| compound | theory | remark | result |
|---|---|---|---|
| P6422 TaSi2(10-10) on Pm-3m ScF3(110) | r2SCAN+rVV10 | this method failed a lab check: work of separation | W$_{sep}$ 1.08 J/m² |
| antifluorite sodium oxide (111)/α-CaF$_{2}$ (111) interface | r2SCAN+rVV10 | - | W$_{sep}$ 0.676 J/m²; shortest nearest-neighbor distance across the interface 2.55 Å; interface dipole (ID) -1.65 eV |
| cubic barium zirconate (100)/cubic strontium zirconate (100) interface | r2SCAN+rVV10 | - | W$_{sep}$ 2.76 J/m²; shortest nearest-neighbor distance across the interface 2.06 Å; interface dipole (ID) 0.891 eV |
| hexagonal molybdenum ditelluride (0001)/rhombohedral alumina (0001) interface | r2SCAN+rVV10 | - | W$_{sep}$ 0.462 J/m²; shortest nearest-neighbor distance across the interface 2.98 Å; interface dipole (ID) -0.383 eV |
| antifluorite sodium oxide (111)/trigonal calcium magnesium nitride (0001) interface | r2SCAN+rVV10 | - | W$_{sep}$ 0.449 J/m²; shortest nearest-neighbor distance across the interface 1.99 Å; interface dipole (ID) -2.21 eV |
| B1 lithium fluoride (100)/rhombohedral La$_{4}$Ti$_{3}$O$_{12}$ (10-14) interface | r2SCAN+rVV10 | - | W$_{sep}$ 0.557 J/m²; shortest nearest-neighbor distance across the interface 1.88 Å; interface dipole (ID) 0.0868 eV |
| orthorhombic zirconium monosilicide (001)/CuAu-I-type platinum manganese (110) interface | r2SCAN+rVV10 | - | W$_{sep}$ 3.25 J/m²; shortest nearest-neighbor distance across the interface 2.35 Å; contact potential difference V$_{CPD}$ -0.880 eV |
| Fm-3m K2S(110) on R-3m RbHoSe2(0001), fit 2 | r2SCAN+rVV10 | - | W$_{sep}$ 0.505 J/m²; shortest nearest-neighbor distance across the interface 3.01 Å; interface dipole (ID) 1.87 eV |
| face-centered cubic aluminum (111)/hexagonal lithium phosphide (10-10) interface, lattice match 3 | r2SCAN+rVV10 | this method failed a lab check: work of separation | W$_{sep}$ 0.587 J/m² |
| cubic LaRu$_{2}$ (100)/orthorhombic arsenic pentoxide (100) interface | r2SCAN+rVV10 | this method failed a lab check: work of separation | W$_{sep}$ 4.95 J/m² |
| trigonal magnesium bromide (0001)/monoclinic zirconium triselenide (001) interface | r2SCAN+rVV10 | - | W$_{sep}$ 0.215 J/m²; shortest nearest-neighbor distance across the interface 3.67 Å; interface dipole (ID) -0.0343 eV |
| P-6m2 NbN(10-11) on P63mc MgTe(10-10) | r2SCAN+rVV10 | this method failed a lab check: work of separation | W$_{sep}$ 1.59 J/m² |
| rhenium (0001) coating on wolframite-structured magnesium tungstate (010) | r2SCAN+rVV10 | this method failed a lab check: a work of adhesion's change between two substrates | W$_{sep}$ 1.07 J/m²; work of adhesion W$_{ad}$ (at most 2γ_metal) 1.07 J/m²; contact angle 132 deg |
| Fm-3m CaO(100) on P-3m1 La2O3(0001), fit 2 | r2SCAN+rVV10 | - | W$_{sep}$ 0.966 J/m²; shortest nearest-neighbor distance across the interface 2.33 Å; interface dipole (ID) -0.777 eV |
| cubic copper(I) bromide (110)/orthorhombic lanthanum gallate (100) interface | r2SCAN+rVV10 | - | W$_{sep}$ 0.892 J/m²; shortest nearest-neighbor distance across the interface 1.93 Å; interface dipole (ID) 0.932 eV |
| face-centered cubic platinum (111)/3C-Ag (111) interface | r2SCAN+rVV10 | - | W$_{sep}$ 3.06 J/m²; shortest nearest-neighbor distance across the interface 2.65 Å; contact potential difference V$_{CPD}$ 1.35 eV |
| orthorhombic Bi$_{2}$TeO$_{6}$ (110)/rhombohedral MgAl$_{2}$Se$_{4}$ (0001) interface | r2SCAN+rVV10 | - | W$_{sep}$ 0.260 J/m²; shortest nearest-neighbor distance across the interface 3.19 Å; interface dipole (ID) 0.0354 eV |
| Fm-3m CoSi2(110) on F-43m ZnS(110) | r2SCAN+rVV10 | this method failed a lab check: work of separation | W$_{sep}$ 1.53 J/m² |
| Pna21 ZnGeN2(100) on Pmn21 Cu2HgSiS4(110) | r2SCAN+rVV10 | - | W$_{sep}$ 1.01 J/m²; shortest nearest-neighbor distance across the interface 1.98 Å; interface dipole (ID) -0.133 eV |
| P-3m1 Ba5Nb4O15(0001) on P-3m1 SnS2(0001) | r2SCAN+rVV10 | - | W$_{sep}$ 0.296 J/m²; shortest nearest-neighbor distance across the interface 3.26 Å; interface dipole (ID) -0.727 eV |
| P63/mmc GaS(0001) on P63/mmc Sc2O2S(0001) | r2SCAN+rVV10 | - | W$_{sep}$ 0.426 J/m²; shortest nearest-neighbor distance across the interface 3.09 Å; interface dipole (ID) -0.706 eV |
| 3C-Ag (100)/trigonal lanthanum oxysulfide (0001) interface | r2SCAN+rVV10 | this method failed a lab check: work of separation | W$_{sep}$ 0.754 J/m² |
| hexagonal lead iodide (0001) [4H polytype]/tetragonal tin monoxide (001) interface | r2SCAN+rVV10 | - | W$_{sep}$ 0.202 J/m²; shortest nearest-neighbor distance across the interface 4.13 Å; interface dipole (ID) -0.0420 eV |
| Pnma SrNbO3(010) on Fm-3m Ag(100) | r2SCAN+rVV10 | - | W$_{sep}$ 1.35 J/m²; shortest nearest-neighbor distance across the interface 2.52 Å; contact potential difference V$_{CPD}$ -2.27 eV |
| Pm-3m BaZrO3(100) on Pbam PbZrO3(001) | r2SCAN+rVV10 | - | W$_{sep}$ 2.69 J/m²; shortest nearest-neighbor distance across the interface 2.10 Å; interface dipole (ID) -1.69 eV |
| cubic sodium chloride (110)/bixbyite-type praseodymium(III) oxide (110) interface | r2SCAN+rVV10 | - | W$_{sep}$ 0.866 J/m²; shortest nearest-neighbor distance across the interface 2.24 Å; interface dipole (ID) 1.15 eV |
| tetragonal ditantalum boride (001)/B3 beryllium telluride (100) interface | r2SCAN+rVV10 | this method failed a lab check: work of separation | W$_{sep}$ 2.05 J/m² |
| orthorhombic copper germanium telluride (010)/B3 aluminum antimonide (110) interface | r2SCAN+rVV10 | this method failed a lab check: work of separation | W$_{sep}$ 1.07 J/m² |
| orthorhombic calcium stannate (001)/orthorhombic BaSiN$_{2}$ (010) interface | r2SCAN+rVV10 | - | W$_{sep}$ 0.682 J/m²; shortest nearest-neighbor distance across the interface 2.74 Å; interface dipole (ID) 2.03 eV |
| 3C-Ag (111)/B3 aluminum antimonide (111)B interface, lattice match 2 | r2SCAN+rVV10 | this method failed a lab check: work of separation | W$_{sep}$ 1.23 J/m² |
| trigonal lanthanum oxysulfide (0001)/tetragonal lanthanum oxybromide (001) interface | r2SCAN+rVV10 | - | W$_{sep}$ 0.266 J/m²; shortest nearest-neighbor distance across the interface 3.15 Å; interface dipole (ID) 0.0800 eV |
| beryllium (0001) coating on A-type sesquioxide-structured lanthanum oxide (0001) | r2SCAN+rVV10 | this method failed a lab check: a work of adhesion's change between two substrates | W$_{sep}$ 1.28 J/m²; work of adhesion W$_{ad}$ (at most 2γ_metal) 1.28 J/m²; contact angle 111 deg |